## ordered Hg0.25Zn0.75S (P-43m)
HSE06 hybrid DFT results
lowest Γ-point phonon frequency excluding acoustic modes (imaginary reported as negative): 52.50 1/cm